According to DD-PBE0 on r2SCAN+rVV10 geometries, perovskite NaTaO3 ((111) film at +2% biaxial strain, space group P21/c) (remark: not checked against measurements) has a computed band gap of 4.32 eV.
At the r2SCAN level, silicon-doped Hf0.75Zr0.25O2, antipolar orthorhombic phase (Pbca), dopant concentration 3.12% of cation sites (stress-free, one quasi-random Hf23Zr8SiO64 cell) (remark: not checked against measurements) shows a computed band gap (counting any defect levels) of 4.31 eV.